Simulation summary

pseudobrookite-type Sc2TiO5 by r2SCAN → net magnetic moment μ 0.00 μ_B/atom
V4O5F7 [P1] by the RPA on the spins' coupling (on r2SCAN+U's orbitals) (remark: too small to rank the orders) → E_AFM − EFM (RPA) -2 meV per magnetic atom
chlorine trifluoride (ClF3) [Pnma] by r2SCAN+rVV10, harmonic → lowest zone-centre optical mode frequency calculated with r2SCAN (negative if imaginary) -32 cm⁻¹, r2SCAN frequency of the highest-lying Γ phonon before the LO-TO correction 737 cm⁻¹, r2SCAN minimum phonon frequency ω_min over cell-doubling modes (< 0 if imaginary) -18 cm⁻¹, r2SCAN imaginary soft-mode frequency (most negative value, 0 if none) -32 cm⁻¹, highest phonon frequency calculated with r2SCAN 764 cm⁻¹
(0 0 1)-oriented HfZn3Ga3 surface [P4/mmm] by r2SCAN → WF 4.74 eV
Fe4O5 [Cmcm] by r2SCAN+U → volumetric mass density 5.58 g/cm^3, ΔE vs. competing phases 68 meV/atom
Hf2CoCuGe2 [P3m1] by r2SCAN → net magnetic moment μ 0.00 μ_B/atom
LiGe3SbTe5 [Cm] by HSE06 → calculated smallest valence-to-conduction band separation at the same k-point 0.94 eV, calculated band gap including spin-orbit coupling 0.63 eV
ZnAlSbTe [Pmm2] by GW (G₀W₀@HSE06) → calculated band gap 1.72 eV
Li2MgSnS4 [I-4] by r2SCAN → volumetric mass density 2.66 g/cm^3, ΔE vs. competing phases -10 meV/atom, E_coh per atom 3.71 eV/atom
CuCd2GaTe4 [I-42m] by derived from AFQMC on cohesion (with the RPA's size correction) → correlation energy contribution to cohesion 1.33 eV/atom
Lu3AlO6 [R-3], (10-11) surface by PBEsol → E_surf 1.50 J/m^2
Mn2Pd4InSb [R-3m] by r2SCAN → heat of formation -0.51 eV/atom